C14H6Br2O2 in P-1, P = 4 GPa; HSE06+D3(BJ) (remark: doubtful); hole mass (harmonic mean over directions): 4.058 m_e
C20H10N2 in P-1, P = 6 GPa; rVV10 (remark: doubtful: the cell isn't fully relaxed); hole mass (harmonic mean over directions): 2.264 m_e
C12H10Cl2HgN2O4 in P-1, P = 0.5 GPa; rVV10 (remark: doubtful); hole mass (harmonic mean over directions): 2.050 m_e
BaBi2HfO6 in R3, [0001], [1-100] shear strain component = +1.5%; DFT-HSE06 (remark: doubtful); hole mass (harmonic mean over directions): 1.940 m_e